First-principles data

According to rev-vdW-DF2, AlClF2 adsorbed on the Al/Ir-terminated IrAl(110) surface has a closest Al(ads)–Ir(surf) contact of 2.46 Å, a shortest Al_ads–Al_surf distance of 2.85 Å, a closest F(ads)–Al(surf) contact of 1.91 Å, an Al–Cl bond distance in the adsorbate of 2.10 Å and an Al–F bond distance in the adsorbate of 1.81 Å.